hexagonal GeO2, defect pair of an yttrium-on-germanium substitution and a phosphorus-on-germanium substitution, charge state 0, C1 symmetry by HSE06 at r2SCAN's lattice => mean distance from P to 2 O neighbours (for the defect's P) 1.513 Å